According to r2SCAN+rVV10, the reaction O-Si(nPr)Cl2* + H2O → O-SiCl2(OH)* + C3H8 (co-reactant's ligand exchange; following O-H* + Si(nPr)Cl3 → O-Si(nPr)Cl2* + HCl; the grafted Si is bonded to one O of the surface) on OH-terminated α-cristobalite SiO2(101), 4.9 single SiOH/nm² (1.63 nm² surface cell) (remark: this method missed its lab check on barriers; a higher saddle may lie on the way) has a transition-state energy relative to the adsorbed state of 2.21 eV, a ΔETS with reactants at infinite separation as reference of 1.47 eV and a ΔE‡_rev (adsorbed products) of 2.73 eV.